DFT results

Compound  Symmetry  System  Functional  Remark  Work function φ [eV]
Au5Zn2Ga2  -  slab model of the (001) surface, slab thickness of about 10 Å, surface indexed in the ordered cell  r2SCAN meta-GGA  -  4.37
Ca2Ga3Al  Cm  (010) surface, 6.7 Å film  DFT (PBEsol)  -  3.82
rhombohedral Sc4RhNi2 (0001)  R-3m  film thickness 14.4 Å  r2SCAN meta-GGA  -  2.64
HfVSe3Te  Cm  sheet, 1 layer  HISS  doubtful: this k-mesh is coarse for a metal  6.16